Hf6ZrInN8 (I4/mmm, no. 139), v_N (q = 0) center (next to 6 Hf), 32-atom supercell by r2SCAN → DOS near EF (about ±0.4 eV) 0.298 states/eV per atom
L11 PtAg (R-3m), (11-20) surface, 9.7 Å film by SevenNet-0 (machine-learned potential) → E_surf 1.5 J m-2
MgZnSiGeO6 (R3, no. 146) by PBE → calculated density 4.888 g/cm³, ⟨dNN⟩ 1.866 angstrom, a-axis length 4.919 angstrom, c-axis lattice parameter 13.93 angstrom, average nearest-neighbor distance around Si (CN = 6) 1.823 angstrom, average nearest-neighbor distance around Ge (CN = 6) 1.921 angstrom
Lu2TaNbO8 (P2, no. 3), Cu_i (q = 0) center, pure-element reservoirs, 24-atom supercell by LAK (remark: doubtful: it includes the strain energy of another functional's geometry) → ΔEf 4.2 eV
WMoS3Se (Cm, no. 8), v_Mo (q = 0) center, pure-element reservoirs, 36-atom supercell by r2SCAN+rVV10 (remark: doubtful: it includes the strain energy of another functional's geometry) → ΔEf 6.7 eV
CoNiCu (100) surface (Imm2, no. 44), 6.2 Å thick by PBEsol → DOS near EF (about ±0.2 eV) 1.305 states/eV per atom, spin polarization P close to the Fermi level -72.62 %, maximum site-projected spin moment 1.832 μB
CsSbF6 (11-20) surface (R-3, no. 148), 3.8 Å thick by optB88-vdW → electron affinity (EA) 4.9 eV
Al6As4SbP (010) surface (Cm, no. 8), 6.1 Å thick by PBEsol+D3(BJ) (remark: doubtful: it includes the strain energy of another functional's geometry) → E_surf 1.1 J m-2